Calculated properties

crystal, system, method, remark, migration barrier of the Al vacancy (along [-101]) [eV], migration barrier of the Al vacancy (along [1-21]) [eV]
Al self-diffusion along the coincidence interface of Al(111) with N-terminated TiN(111), "matched at 13:12 surface cells, rotated by 16.1°, TiN strained by -1.7% and -1.7%", RPBE, the same calculation in r2SCAN missed its lab check; an idealized interface; may depend on the cell's width; the interface's composition is only metastable; the clean interface may be only metastable, 1.21, 1.21